When Mg2VO3 (C2/m) (start: HSE06) is calculated with DFT (HSE06), the HSE06 generalized Kohn–Sham gap underlying the G₀W₀ calculation is 3.37 eV. We ran DFT (HSE06) on rock-salt MnO (Fm-3m) and found that its HSE06 generalized Kohn–Sham gap underlying the G₀W₀ calculation is 2.89 eV. When V2Si2O7 (P-1) is calculated with DFT (HSE06), the HSE06 generalized Kohn–Sham gap underlying the G₀W₀ calculation is 3.27 eV. When the lithium manganese oxide Li8MnO6 (R-3) is calculated with DFT (HSE06), the HSE06 generalized Kohn–Sham gap underlying the G₀W₀ calculation is 3.87 eV. When the strontium cobalt oxide SrCo4O8 (C2/m) is calculated with DFT (HSE06), the HSE06 generalized Kohn–Sham gap underlying the G₀W₀ calculation is 2.49 eV. When the barium copper fluoride Ba2CuF6 (Cmce) is calculated with DFT (HSE06), the HSE06 generalized Kohn–Sham gap underlying the G₀W₀ calculation is 4.66 eV. We ran DFT (HSE06) on the cobalt aluminum oxide CoAl2O4 (Fd-3m) and found that its HSE06 generalized Kohn–Sham gap underlying the G₀W₀ calculation is 5.11 eV. We ran DFT (HSE06) on the silver chromium oxide AgCr3O8 (C2/m) and found that its HSE06 generalized Kohn–Sham gap underlying the G₀W₀ calculation is 2.41 eV. When SrMnF5 (C2/c) is calculated with DFT (HSE06), the HSE06 generalized Kohn–Sham gap underlying the G₀W₀ calculation is 4.00 eV. When the copper manganese oxide CuMnO2 (C2/m) is calculated with DFT (HSE06), the HSE06 generalized Kohn–Sham gap underlying the G₀W₀ calculation is 2.05 eV. We ran DFT (HSE06) on the zirconium vanadium oxide ZrV2O6 (Cm) and found that its HSE06 generalized Kohn–Sham gap underlying the G₀W₀ calculation is 2.75 eV. We ran DFT (HSE06) on Ni2SiO4 (Fd-3m) and found that its HSE06 generalized Kohn–Sham gap underlying the G₀W₀ calculation is 4.94 eV. We ran DFT (HSE06) on NiTeO3 (Pnma) and found that its HSE06 generalized Kohn–Sham gap underlying the G₀W₀ calculation is 3.82 eV. When the vanadium oxide VO (Pmmn) is calculated with DFT (HSE06), the HSE06 generalized Kohn–Sham gap underlying the G₀W₀ calculation is 3.16 eV. We ran DFT (HSE06) on the yttrium molybdenum oxide YMoO3 (Pnma) and found that its HSE06 generalized Kohn–Sham gap underlying the G₀W₀ calculation is 2.86 eV. We ran DFT (HSE06) on the tantalum vanadium oxide TaVO4 (I4_1md) and found that its HSE06 generalized Kohn–Sham gap underlying the G₀W₀ calculation is 2.83 eV.